{"compound": "Rh2Co3", "space_group": "I4/mmm, No. 139", "method": "BEEF-vdW", "total magnetic moment per atom [μB per atom]": 1.08}
{"compound": "MnIr3", "space_group": "P4/mmm", "system": "+2.25% biaxial strain in the (110) plane, other dimensions held", "method": "GGA-PBEsol", "remark": "not the ground state", "total magnetic moment per atom [μB per atom]": 0.00}
{"compound": "VPtSSe3", "space_group": "Pm, No. 6", "method": "HSE12s", "total magnetic moment per atom [μB per atom]": 0.17}
{"compound": "GdFe2Si2", "space_group": "I4/mmm", "method": "GGA-PBEsol", "total magnetic moment per atom [μB per atom]": 0.00}